- MnAu4Sn (P4/mmm): r2SCAN EFG tensor eigenvalue Vzz for Mn -2.17 ×10²¹ V/m², electric field gradient asymmetry η at the manganese nucleus 0.00, abs(CQ) for Mn 17.3 MHz, max. NQR freq. (Mn) 5.19 MHz, EFG tensor eigenvalue Vzz for Sn -6.92 ×10²¹ V/m², electric field gradient asymmetry η at the tin nucleus 0.00